First-principles data

compound; case; theory; remark; result
amorphous HfO2 surface with 6.7 F atoms per nm²; "reaction MoCl5 → MoCl4* + Cl* at a full inhibitor layer of butanethiol (bound by BuSH + F* → C4H9S* + HF; 4.2 per nm²), 1.19 nm² slab cell, gas phase at 10 Pa"; transition-state theory on r2SCAN+rVV10; "not checked against measurements; from a constrained structure, not a true saddle; one patch of a glass that a learned potential made; the slab has a lower form; the top is only an upper limit; the top may be a constrained point on the way into the layer; with estimated vibrations"; log10[k(400 °C)/s⁻¹] for the adsorbed precursor state reacting 8.2
a-SiO2 with an OH site density of 4.1 sites/nm²; "reaction Ru(tmm)(CO)3 → Ru(tmm)(CO)2* + CO (Ru(tmm)(CO)3 = tricarbonyl(trimethylenemethane)ruthenium) at a full inhibitor layer of octylphosphonic acid (bound by OctPO3H2 + OH* → PC8H18O3* + H2O; 4.1 per nm²), less one molecule per cell,, 1.45 nm² slab cell, gas phase at 10 Pa"; transition-state theory on ωB97M-V//r2SCAN+rVV10; "not checked against measurements; a higher saddle may lie on the way; from a constrained structure, not a true saddle; one patch of a glass that a learned potential made; the reference layer relaxed to a lower form; the slab has a lower form; with estimated vibrations"; log10[k(250 °C)/s⁻¹] for the adsorbed precursor state reacting -9.9
clean (110) facet of W; "reaction [C4H9S]* + Ru(EtCp)2 → EtCp* + [C4H9S]Ru(EtCp) (Ru(EtCp)2 = bis(ethylcyclopentadienyl)ruthenium) at a full inhibitor layer of butanethiol (bound by BuSH → C4H9S* + ½ H2; 6.1 per nm²), 1.48 nm² slab cell, gas phase at 10 Pa"; transition-state theory on optB88-vdW//r2SCAN+rVV10; "not checked against measurements; an inhibitor lifts off the surface, over an unknown barrier; from a constrained structure, not a true saddle; its electronic state is in doubt; with estimated vibrations"; log10[k(250 °C)/s⁻¹] for the adsorbed precursor state reacting -63.3
clean (111) facet of Cu; "reaction [C8H18O3P]* + Ru(tmm)(CO)3 → [C8H18O3P]Ru(tmm)(CO)2* + CO (Ru(tmm)(CO)3 = tricarbonyl(trimethylenemethane)ruthenium) at a full inhibitor layer of octylphosphonic acid (bound by OctPO3H2 → PC8H18O3* + ½ H2; 5.4 per nm²), 1.48 nm² slab cell, gas phase at 10 Pa"; transition-state theory on optB88-vdW//r2SCAN+rVV10; "not checked against measurements; an inhibitor lifts off the surface, over an unknown barrier; from a constrained structure, not a true saddle; with estimated vibrations"; log10[k(250 °C)/s⁻¹] for the adsorbed precursor state reacting -50.2
clean (0001) facet of Ru; "reaction Hf(MeCp)2Me2 → Hf(MeCp)Me2* + MeCp* (Hf(MeCp)2Me2 = dimethylbis(methylcyclopentadienyl)hafnium) at a full inhibitor layer of aniline (bound by aniline → C6H6N* + ½ H2; 1.9 per nm²), 1.57 nm² slab cell, gas phase at 10 Pa"; transition-state theory on optB88-vdW//r2SCAN+rVV10; "not checked against measurements; from a constrained structure, not a true saddle; other bonds change too; with estimated vibrations"; log10[k(250 °C)/s⁻¹] for the adsorbed precursor state reacting -1.0